crystal  system  theory  remark  result
the reaction RhCl(CO)2* + Si* → Rh(CO)2* + SiCl* on Rh(211) precovered with 3.7 Si per nm²  1.07 nm² cell  harmonic transition-state theory on rev-vdW-DF2  this method missed its lab check on clean surfaces' barriers; a bond is so stretched that an adsorbate may be little more than its pieces; a ligand is bound by another atom than usual; an adsorbed state may be short-lived; it may split as it lands; may be too fast, as any rise to the separated fragments isn't counted  log10(kf/s⁻¹) at 200 °C, per site at unit coverages 5.4; log10(kf/s⁻¹) at 300 °C, per site at unit coverages 6.7; log10(kf/s⁻¹) at 400 °C, per site at unit coverages 7.6
CHCHCHC* + O* → CCHCHC* + OH* step on the (100) surface of Ir  -  harmonic transition-state theory on r2SCAN+rVV10//rev-vdW-DF2  the same calculation in rev-vdW-DF2 missed its lab check on barriers  log10(kf/s⁻¹) at 200 °C, per site at unit coverages 5.8; log10(kf/s⁻¹) at 300 °C, per site at unit coverages 7.0; log10(kf/s⁻¹) at 400 °C, per site at unit coverages 7.9; common logarithm of the rate constant of the back reaction in s⁻¹ per site, at 300 °C and unit coverages 3.8